When monoclinic Zn<sub>2</sub>HgIn<sub>3</sub>P<sub>3</sub>S<sub>3</sub> (space group Cm) is calculated with HSE06, the E<sub>mix</sub> (ref. HgInPS and ZnInPS, both R3m) is -4.425 meV atom⁻¹.